With DFT (r2SCAN), we obtain for silver replacing boron (Ag_B) in zinc-blende boron monophosphide (remark: this charge state isn't settled) a QTAIM charge of the Ag atom with the defect in the +2 charge state of 0.11 e.